Crystal & System & Functional & Remark & Initial-state Zn 1s binding energy relative to the average for zinc in the defect-free film [eV] & Initial-state contribution to the Zn 1s binding energy shift, referenced to the same atom with no defect present [eV] \\
\hline
melt-quenched amorphous InGaZnO4 (quench rate 270 K/ps) & Zn atom (bonded to 4 O; 3.54 Å from the defect) at interstitial H (charge -1; as H on metal; nearest metals Ga at 1.6 Å, Ga at 2.0 Å, In at 2.6 Å, Zn at 3.5 Å and Zn at 3.5 Å) & DFT (r2SCAN) & not checked against measurements; a learned potential made the glass; usually not the lowest form at this charge; without the cell's charged background, about 0.2 eV higher per unit of positive charge; with the core hole its sign may differ & -0.29 & -0.46 \\